First-principles data

Compound, Case, Method, Remark, Defect level (+2/+1) above EV of silicon [eV], E_CBM(Si) − ε(+2/+1) [eV], (+2/+1) charge transition level above the VBM of amorphous Al2O3 [eV], Energy from the +2/+1 transition level up to the amorphous Al2O3 CBM [eV]
an O vacancy near the interface of Al2O3 on Si(001), "6.7 Å into the amorphous Al2O3 from interface 1, the upper (001) face of Si against Al2O3, at a site bonded to 3 Al", DFT-HSE06, one site in one model; a metastable level; includes a wider rearrangement of the stack; not converged with the cell's size; a lower structure may be missing; this method missed its lab check, 0.55, 0.58, 3.27, 2.17